otherwise H-covered Si(001)-2×1, with its top layer of Ge, band of the antisymmetric B-H stretch of BH2 bonded to two Ge (one mode per cell) at the reacting site after the step B2H6(g) → BH3* + BH3(g) (at the two atoms of one dimer (bare Ge and bare Ge)), 2.4 nm² surface cell
functional: r2SCAN+rVV10
remark: the product may have lower forms
mean length of the stretching bonds: 1.196 Å
Cartesian force constant between the bond's two atoms (along the bond): 21.6 eV/Å²

α-cristobalite SiO2(101) with 4.9 single silanols per nm², band of the O-H stretch of weakly hydrogen-bonded OH bonded to Si (the lower in wavenumber of 2 such; one mode per cell) at the reacting site before the step Hf-O-H* + HfCl4 → Hf-O-HfCl3* + HCl (earlier: HfCl4 binds at O-H and loses Cl as HCl, then H2O replaces the grafted group's Cl with OH, releasing HCl (three times)), 1.6 nm² cell
functional: GGA-PBEsol
mean length of the stretching bonds: 0.985 Å

bare β-Si3N4(0001), band of the antisymmetric C-H stretch of CH3 bonded to N (mixed with the symmetric C-H stretch of CH3 bonded to C; the lower in wavenumber of 2 such; 2 modes per cell) at the reacting site after the step Hf(NEtMe)4 → Hf(NEtMe)3* + NEtMe*, 1.5 nm² cell
functional: r2SCAN+rVV10
remark: the product may have lower forms
mean length of the stretching bonds: 1.099 Å
Cartesian force constant between the bond's two atoms (along the bond): 27.9 eV/Å²
share of the named motion in the band: 74 %